First-principles data

According to r²SCAN with HSE06 band edges, an As monovacancy in CuAu-ordered GaAs₀.₅P₀.₅ has an emission width at 300 K (electron capture at charge +1) of 0.34 eV.
At the r²SCAN with HSE06 band edges level, a Mg monovacancy in Mg₂HfO₄ in C2/m, no. 12 shows an emission width at 300 K (electron capture at charge -1) of 0.75 eV.